{"compound": "cubic Nb3Ag", "space_group": "Pm-3m", "method": "PET-OMat-S (machine-learned potential)", "remark": "without LO-TO splitting", "highest zone-center phonon frequency [cm⁻¹]": 220}
{"compound": "CuPt-ordered In0.5Ga0.5P", "space_group": "R3m", "method": "PW91", "volume [Å³ per atom]": 23.7}